Simulation summary

crystal & case & theory & remark & activation energy from the adsorbed reactant [eV] \\
\hline
surface reaction CH3CH(CH3)OH* → CH3C(CH3)OH* + H* on the (111) face of iridium at an initial methylcyclopentadienyl (MeCp) coverage of 1.9 nm⁻² & surface cell area 1.61 nm² & r2SCAN+rVV10//rev-vdW-DF2 & the same calculation in rev-vdW-DF2 missed its lab check on clean surfaces' barriers & 0.66 \\